Calculated properties

CaCu2Ge2 [I4/mmm], averaged over orientations, single crystal with fully diffuse surfaces by RPBE + a Boltzmann size-effect model (remark: not checked against measurements; its bulk resistivity comes from a calculation that missed its lab check) => thin-film resistivity at 295 K (5 nm thick) 24.6 μΩ cm, thin-film resistivity at 295 K (10 nm thick) 18.5 μΩ cm, thin-film resistivity at 295 K (20 nm thick) 15.1 μΩ cm, thin-film resistivity at 295 K (50 nm thick) 13.1 μΩ cm
rock salt TaC [Fm-3m, No. 225], (111) single crystal, in-plane transport perpendicular to [10-1], fully diffuse surface scattering (p = 0) by r2SCAN + a Boltzmann size-effect model (remark: not checked against measurements; its bulk resistivity comes from a calculation that missed its lab check; the phonons aren't converged) => thin-film resistivity at 295 K (5 nm thick) 28.8 μΩ cm, thin-film resistivity at 295 K (10 nm thick) 24.6 μΩ cm, thin-film resistivity at 295 K (20 nm thick) 22.7 μΩ cm
L11 PtCu, single-crystalline, specularity parameter p = 0, average over crystal orientations by PBEsol + a Boltzmann size-effect model (remark: not checked against measurements; its bulk resistivity comes from a calculation that missed its lab check) => thin-film resistivity at 295 K (5 nm thick) 11.9 μΩ cm, thin-film resistivity at 295 K (10 nm thick) 7.90 μΩ cm, thin-film resistivity at 295 K (20 nm thick) 5.69 μΩ cm, thin-film resistivity at 295 K (50 nm thick) 4.26 μΩ cm
YIr2Si2 [I4/mmm, No. 139], (001)-oriented single crystal, current direction [100], completely diffuse boundary scattering at the surfaces by r2SCAN + a Boltzmann size-effect model (remark: not checked against measurements; its bulk resistivity comes from a calculation that missed its lab check) => thin-film resistivity at 295 K (5 nm thick) 49.3 μΩ cm, thin-film resistivity at 295 K (10 nm thick) 37.7 μΩ cm, thin-film resistivity at 295 K (20 nm thick) 31.2 μΩ cm